DFT results

the reaction CH2OH* → CH2* + OH* on Co(0001)
functional: rev-vdW-DF2
TS C···O distance (bond cleavage): 1.95 Å
transition-state imaginary-mode wavenumber with immobile slab atoms, sign dropped: 329 cm⁻¹
q$_{ads}$(TS), net Bader charge: -0.61 e
ZPE correction to the forward barrier: -0.09 eV

reaction cyclo[C(CH2CH3)(O)CHCHCHCHCH]* → PhEt* + O* on Mo(110), PhEt: ethylbenzene
functional: rev-vdW-DF2
TS C···O distance (bond cleavage): 1.72 Å
transition-state imaginary-mode wavenumber with immobile slab atoms, sign dropped: 304 cm⁻¹
q$_{ads}$(TS), net Bader charge: -1.80 e
ZPE correction to the forward barrier: -0.04 eV

HCOOH(a) → HCO(a) + OH(a) on the iridium (111) surface
functional: rev-vdW-DF2
TS C···O distance (bond cleavage): 1.95 Å
transition-state imaginary-mode wavenumber with immobile slab atoms, sign dropped: 252 cm⁻¹
q$_{ads}$(TS), net Bader charge: -0.56 e
ZPE correction to the forward barrier: -0.04 eV

CH$_3$O* dissociation to CH$_3$* + O* at the (0001) surface of ruthenium
functional: rev-vdW-DF2
TS C···O distance (bond cleavage): 1.88 Å
transition-state imaginary-mode wavenumber with immobile slab atoms, sign dropped: 615 cm⁻¹
q$_{ads}$(TS), net Bader charge: -0.60 e
ZPE correction to the forward barrier: -0.11 eV

CHCCHO* dissociation to CHCCH* + O* at the (111) surface of copper
functional: rev-vdW-DF2
TS C···O distance (bond cleavage): 2.07 Å
transition-state imaginary-mode wavenumber with immobile slab atoms, sign dropped: 299 cm⁻¹
q$_{ads}$(TS), net Bader charge: -1.26 e
ZPE correction to the forward barrier: -0.11 eV

CH$_3$C(O)CHC(CH$_2$)O(ads) → CH$_3$CCHC(CH$_2$)O(ads) + O(ads) on CoSi(100) with mixed Co/Si termination
functional: rev-vdW-DF2
TS C···O distance (bond cleavage): 1.98 Å
transition-state imaginary-mode wavenumber with immobile slab atoms, sign dropped: 380 cm⁻¹
q$_{ads}$(TS), net Bader charge: -2.08 e
ZPE correction to the forward barrier: -0.09 eV

the reaction CH3OH* → CH3* + OH* on Rh(111) precovered with 6.0 Cl per nm², 1.01 nm² cell
functional: rev-vdW-DF2
TS C···O distance (bond cleavage): 2.09 Å
transition-state imaginary-mode wavenumber with immobile slab atoms, sign dropped: 433 cm⁻¹
q$_{ads}$(TS), net Bader charge: -0.18 e
ZPE correction to the forward barrier: -0.16 eV

dissociation of adsorbed CH$_3$O into CH$_3$* and O* on Si-terminated C54 TiSi$_2$(111)
functional: rev-vdW-DF2
TS C···O distance (bond cleavage): 2.06 Å
transition-state imaginary-mode wavenumber with immobile slab atoms, sign dropped: 501 cm⁻¹
q$_{ads}$(TS), net Bader charge: -1.17 e
ZPE correction to the forward barrier: -0.13 eV

CH$_3$O(ads) → CH$_3$(ads) + O(ads) on NiAl(110) with mixed Al/Ni termination
functional: rev-vdW-DF2
TS C···O distance (bond cleavage): 1.98 Å
transition-state imaginary-mode wavenumber with immobile slab atoms, sign dropped: 563 cm⁻¹
q$_{ads}$(TS), net Bader charge: -1.21 e
ZPE correction to the forward barrier: -0.11 eV

the reaction COOH* → CO* + OH* on Si-terminated CoSi2(111)
functional: rev-vdW-DF2
TS C···O distance (bond cleavage): 1.48 Å
transition-state imaginary-mode wavenumber with immobile slab atoms, sign dropped: 166 cm⁻¹
q$_{ads}$(TS), net Bader charge: -0.65 e
ZPE correction to the forward barrier: -0.07 eV